Calculated properties

At the DFT (r2SCAN) level, anticotunnite dimagnesium silicide (at 12 GPa) shows a DOS near E$_F$ (about ±0.4 eV) of 0.148 states/eV per atom.

According to PET-OMat-S (machine-learned potential), NiCu10Al3 [P3m1] has an average volume per atom of 12.5 A^3/atom.

According to evGW0@r2SCAN, Sc$_3$GaAl$_4$N$_8$ [Cm] has a calculated E$_{gap}$ of 4.64 eV.

According to DFT (PBEsol), LuPt$_2$Al$_2$ [P4/nmm] has an average volume per atom of 17.6 A^3/atom.